Computed values

formula, space group, system, method, remark, result
Al5In2P5Sb2, "R3m, #160", uniaxial strain ∥ [11-20]: +3%, r²SCAN, -, E_strained − E_unstrained 6.761 meV atom⁻¹; axial stress under uniaxial loading (tensile positive) 2.933 GPa
GaY3Se4S2, "P1, #1", +1.2% isotropic strain within the (001) plane, r²SCAN, -, E_strained − E_unstrained 2.173 meV atom⁻¹; mean in-plane stress σ_∥ (positive = tensile) 1.202 GPa
ZnTe, P6422, -3% biaxial strain in the (10-10) plane, MACE-MPA-0 (machine-learned potential), -, E_strained − E_unstrained 15.01 meV atom⁻¹; mean in-plane stress σ_∥ (positive = tensile) -3.117 GPa
AgC2N3, "Pnma, #62", "under biaxial strain of +2.4% in the (100) plane, other dimensions fixed", PBEsol, -, E_strained − E_unstrained 0.229 meV atom⁻¹; mean in-plane stress σ_∥ (positive = tensile) 0.343 GPa
VNiO4, "C2/m, #12", uniaxial strain ∥ [010]: +3%, PBEsol, doubtful, E_strained − E_unstrained 5.811 meV atom⁻¹; axial stress under uniaxial loading (tensile positive) 5.390 GPa
CoFe2, "P-3m1, #164", "under biaxial strain of +2.4% in the (0001) plane, other dimensions fixed", MACE-MPA-0 (machine-learned potential), -, E_strained − E_unstrained 20.24 meV atom⁻¹; mean in-plane stress σ_∥ (positive = tensile) 10.91 GPa
ordered CoGa0.8Al0.2, "P4/mmm, #123", uniaxial strain ∥ [110]: +1.5%, HSE06, -, E_strained − E_unstrained 2.287 meV atom⁻¹; axial stress under uniaxial loading (tensile positive) 4.257 GPa
L11 CuPt, "R-3m, #166", "under biaxial strain of +1.6% in the (10-10) plane, other dimensions fixed", EAM (force field), -, E_strained − E_unstrained 8.179 meV atom⁻¹; mean in-plane stress σ_∥ (positive = tensile) 6.211 GPa
ordered Ge0.5Si0.5O2, "I41md, #109", +3% isotropic strain within the (001) plane, BEEF-vdW, -, E_strained − E_unstrained 14.94 meV atom⁻¹; mean in-plane stress σ_∥ (positive = tensile) 8.603 GPa
Tl2SnCl6, Fm-3m, -1.5% biaxial strain in the (001) plane, LDA, -, E_strained − E_unstrained 1.444 meV atom⁻¹; mean in-plane stress σ_∥ (positive = tensile) -0.655 GPa
cinnabar-type CdTe, -, under +4.5% shear between [11-20] and [1-100], LDA, -, E_strained − E_unstrained -2.821 meV atom⁻¹; shearing stress 0.802 GPa
half-Heusler NiYSb, -, +0.8% isotropic strain within the (001) plane, SCAN, -, E_strained − E_unstrained 1.739 meV atom⁻¹; mean in-plane stress σ_∥ (positive = tensile) 1.857 GPa
Cr3Si, Pm-3n, +2% biaxial strain in the (001) plane, MACE-MPA-0 (machine-learned potential), -, E_strained − E_unstrained 13.42 meV atom⁻¹; mean in-plane stress σ_∥ (positive = tensile) 9.125 GPa
YB6, "Pm-3m, #221", -1% isotropic strain within the (110) plane, PET-OMat-S (machine-learned potential), -, E_strained − E_unstrained 1.662 meV atom⁻¹; mean in-plane stress σ_∥ (positive = tensile) -2.756 GPa
Al2PtIrMg4, "P-6m2, #187", +1% isotropic strain within the (0001) plane, SCAN+rVV10, doubtful, E_strained − E_unstrained 2.790 meV atom⁻¹
NiAs-type BaO, "P63/mmc, #194", -1% isotropic strain within the (10-10) plane, r²SCAN, -, E_strained − E_unstrained 1.966 meV atom⁻¹; mean in-plane stress σ_∥ (positive = tensile) -1.366 GPa
Sn4PdRhBa2, "Amm2, #38", -3% isotropic strain within the (100) plane, r²SCAN, -, E_strained − E_unstrained 12.10 meV atom⁻¹; mean in-plane stress σ_∥ (positive = tensile) -2.333 GPa
PbInTi4N2, "P-6m2, #187", -3.6% isotropic strain within the (0001) plane, MACE-MPA-0 (machine-learned potential), -, E_strained − E_unstrained 36.32 meV atom⁻¹; mean in-plane stress σ_∥ (positive = tensile) -11.36 GPa
Zr3O, P6322, "+3% biaxial strain in the (11-20) plane, other dimensions held", PET-MAD-S 1.6 (machine-learned potential), -, E_strained − E_unstrained 27.65 meV atom⁻¹; mean in-plane stress σ_∥ (positive = tensile) 7.770 GPa
MnMgSi, "P4/nmm, #129", uniaxial strain ∥ [001]: +2.4%, PBEsol, -, E_strained − E_unstrained 3.579 meV atom⁻¹; axial stress under uniaxial loading (tensile positive) 3.271 GPa
Ga2Mn2Si, "P-3m1, #164", "under biaxial strain of -3% in the (0001) plane, other dimensions fixed", LDA, -, E_strained − E_unstrained 34.26 meV atom⁻¹; mean in-plane stress σ_∥ (positive = tensile) -14.06 GPa
MnCoFe, "Pnma, #62", uniaxial strain ∥ [010]: -1%, MACE-MPA-0 (machine-learned potential), -, E_strained − E_unstrained 1.059 meV atom⁻¹; axial stress under uniaxial loading (tensile positive) -3.216 GPa
B19 PtNb, -, under +3.6% shear between [010] and [001], PET-OMAD-S (machine-learned potential), -, E_strained − E_unstrained 4.341 meV atom⁻¹; shearing stress 2.401 GPa
Ni7Co2MoW2, "C2/m, #12", -4.5% isotropic strain within the (010) plane, CHGNet 0.3.0 (machine-learned potential), -, E_strained − E_unstrained 45.60 meV atom⁻¹; mean in-plane stress σ_∥ (positive = tensile) -13.12 GPa
Ir3Ru3V2, "R-3m, #166", under +3.6% shear between [0001] and [11-20], HSE12s, -, E_strained − E_unstrained 8.911 meV atom⁻¹; shearing stress 6.139 GPa
ScNaAs2O7, "C2, #5", "under biaxial strain of +2% in the (001) plane, other dimensions fixed", PBEsol, -, E_strained − E_unstrained 5.926 meV atom⁻¹; mean in-plane stress σ_∥ (positive = tensile) 3.739 GPa
pyrochlore-type Zr2La2O7, -, +1.2% isotropic strain within the (111) plane, PET-OMat-S (machine-learned potential), -, E_strained − E_unstrained 3.740 meV atom⁻¹; mean in-plane stress σ_∥ (positive = tensile) 3.352 GPa
TiPd3, Pmmn, +1.5% biaxial strain in the (001) plane, MACE-MPA-0 (machine-learned potential), -, E_strained − E_unstrained 5.528 meV atom⁻¹; mean in-plane stress σ_∥ (positive = tensile) 3.760 GPa
LiMgCu12Al2, Imm2, -0.8% biaxial strain in the (010) plane, PET-OMat-S (machine-learned potential), -, E_strained − E_unstrained 1.138 meV atom⁻¹; mean in-plane stress σ_∥ (positive = tensile) -1.872 GPa
CaTi2O4-type Al2MgO4, -, +2.4% isotropic strain within the (001) plane, r²SCAN, -, E_strained − E_unstrained 13.66 meV atom⁻¹; mean in-plane stress σ_∥ (positive = tensile) 10.64 GPa
CuTmGe, "P63mc, #186", uniaxial strain ∥ [11-20]: -2.4%, SevenNet-0 (machine-learned potential), -, E_strained − E_unstrained 3.007 meV atom⁻¹; axial stress under uniaxial loading (tensile positive) -2.187 GPa
stannite HgCu2GeS4, -, "under biaxial strain of +2% in the (100) plane, other dimensions fixed", PET-OMat-S (machine-learned potential), -, E_strained − E_unstrained 7.004 meV atom⁻¹; mean in-plane stress σ_∥ (positive = tensile) 2.611 GPa